| formula | symmetry | case | functional | lowest optical phonon at the zone centre (negative if imaginary) [cm⁻¹] |
|---|---|---|---|---|
| ordered Zr0.5Ti0.5PtSi | P-4m2 | - | PET-OMAD-S (machine-learned potential) | 98.59 |
| LaCoP | I41md | using the LaRhP cell parameters | PET-OMat-S (machine-learned potential) | 65.29 |